When NH3 adsorbed on Mo(321) precovered with 2.4 (Cp) per nm² (1.67 nm² cell) is calculated with optB88-vdW//rev-vdW-DF2 (remark: the same calculation in rev-vdW-DF2 missed its lab check on clean surfaces; the layer has a lower arrangement that the search missed), the Ead (negative = bound) is -0.70 eV. We ran rev-vdW-DF2//r2SCAN+rVV10 on hexafluoroacetylacetone (enol form) adsorbed on clean GaN(101̄0) (molecularly adsorbed at 1.01 per nm²) (remark: not checked against measurements; at best metastable, as a reacted form is lower in r2SCAN+rVV10) and found that its energy of adsorption, negative when adsorption is favorable is -2.31 eV. We ran rev-vdW-DF2 on surface-bound F atom on Al-terminated Ni₂Al₃(101̄1) (remark: this method missed its lab check) and found that its Ead (negative = bound) is -6.00 eV and its E_f (vs. HF(g), H₂(g)) is -2.10 eV. When RuCp2 adsorbed on hydroxylated α-Al2O3(0001), with 5.1 terminal OH and 5.1 bridging OH per nm² (molecularly adsorbed at 0.73 per nm²) is calculated with HSE06-D3//r2SCAN+rVV10 (remark: not checked against measurements; a bond of the surface opens), the energy of adsorption, negative when adsorption is favorable is -1.02 eV. When H2 adsorbed on Al-terminated Al3Ta(110) precovered with 3.6 N(CH3)2 per nm² (1.4 nm² cell) is calculated with RPBE//rev-vdW-DF2 (remark: the same calculation in rev-vdW-DF2 missed its lab check on clean surfaces), the Ead (negative = bound) is 0.00 eV and the adsorption energy penalty vs. the clean surface (positive = weaker binding) is -0.01 eV. We ran optB88-vdW//rev-vdW-DF2 on SiH₃CH₃/C54-TiSi₂(111) (Si-terminated, Si precoverage 8.8 nm⁻²) (periodic surface cell of 1.36 square nanometres) (remark: the same calculation in rev-vdW-DF2 missed its lab check on clean surfaces) and found that its Ead (negative = bound) is -0.37 eV. When adsorbed CH₃CHNCH₃ on Ni–Si-terminated NiSi(010) (lattice constants ordered b < a < c) is calculated with RPBE//rev-vdW-DF2 (remark: the same calculation in rev-vdW-DF2 missed its lab check), the Ead (negative = bound) is -1.06 eV and the formation energy (gas-phase references: CH₄, NH₃, H₂) is 2.74 eV. When NO on Ru(0001) precovered with C10H14 (p-cymene) at 0.6 per nm² (1.59 nm² cell, cymene: p-cymene) is calculated with rev-vdW-DF2 (remark: this method missed its lab check on clean surfaces), the Ead (negative = bound) is -2.98 eV. We ran rev-vdW-DF2 on O2 adsorbed on Ir(111) precovered with 1.9 (Cp) per nm² (1.61 nm² cell) (remark: this method missed its lab check on clean surfaces; an adsorbed state may be short-lived; the layer has a lower arrangement that the search missed) and found that its Ead (negative = bound) is -1.69 eV. When GaEt3 adsorbed on α-cristobalite SiO2(101) with 4.9 F per nm² (molecularly adsorbed at 0.61 per nm²) is calculated with rev-vdW-DF2//r2SCAN+rVV10 (remark: not checked against measurements), the energy of adsorption, negative when adsorption is favorable is -0.49 eV. We ran RPBE-D3//r2SCAN+rVV10 on EtOH adsorbed on Ge(110), with one H on each top Ge atom (molecularly adsorbed at 0.74 per nm²) (remark: not checked against measurements) and found that its energy of adsorption, negative when adsorption is favorable is -0.25 eV. We ran rev-vdW-DF2 on SiHCl₃ on Si-terminated ZrSi₂(021) (cell axes c < a < b) (remark: this method missed its lab check) and found that its Ead (negative = bound) is -0.39 eV and its formation energy (gas-phase references: HCl, SiH₄, H₂) is -2.80 eV. When GaMe3 adsorbed on Pt(111), with a quarter layer of O in fcc hollows (2×2) (coverage 0.94 per nm², intact) is calculated with rev-vdW-DF2 (remark: not checked against measurements; at best metastable, as a reacted form is lower in r2SCAN+rVV10), the energy of adsorption, negative when adsorption is favorable is -0.81 eV. We ran r2SCAN+rVV10//rev-vdW-DF2 on cyclo[CH2CH2CH2CHCH] adsorbed on Al-terminated NiAl(100) (remark: the same calculation in rev-vdW-DF2 missed its lab check) and found that its Ead (negative = bound) is -1.92 eV and its E_f (vs. CH₄(g), H₂(g)) is 3.50 eV. When MoCl₄ on the Si-terminated (112) surface of tetragonal MoSi₂ bearing 6.5 CH₃ species per nm² (periodic surface cell of 1.24 square nanometres) is calculated with r2SCAN+rVV10//rev-vdW-DF2 (remark: the same calculation in rev-vdW-DF2 missed its lab check on clean surfaces; the surface itself rearranges; the layer rearranges into a higher form than its reference, and a lower one may exist; the layer has a lower arrangement that the search missed; may include a further rebuilding of the surface), the Ead (negative = bound) is -0.68 eV. When HfI₃* on Hf/N-terminated HfN(100) is calculated with optB88-vdW//rev-vdW-DF2 (remark: the same calculation in rev-vdW-DF2 missed its lab check), the Ead (negative = bound) is -4.72 eV and the ΔEf (vs. Hf(s), HI(g), H₂(g)) is -7.01 eV.